[GGA-PBEsol] Cl₆Cs₂InLi (No. 225): K0 = 25 GPa